Computed values

## 4H-CSi (P63mc), O-S pair (O_i–S_C), 4H, q = 0, Cs symmetry
r2SCAN results
remark: the structure may be metastable in r2SCAN
interatomic distance d_O–Si from the defect O, averaged over 3 adjacent Si atoms: 1.743 Å
net integrated spin magnetization: 0 μ_B